First-principles data

We ran DFT-r2SCAN on BaTiO₃ (barium titanate) (P-3m1) and found that its ab-plane effective electron mass is 1.0 mₑ and its electron effective mass along c is 1.3 mₑ. Measurements on BaTiO3 (P4mm) find an electron mass of 6.5 m_e (n-type). Measurements on BaTiO3 (phase not stated) find an electron mass of 10 m_e (smallest effective mass, slightly oxygen-deficient).
When Cu₂Zn (Cmmm) is calculated with DFT-r2SCAN, the optical reflectivity R at 450 nm is 44 %, the optical reflectivity R at 550 nm is 76 %, the optical reflectivity R at 633 nm is 93 % and the optical reflectivity R at 650 nm is 94 %.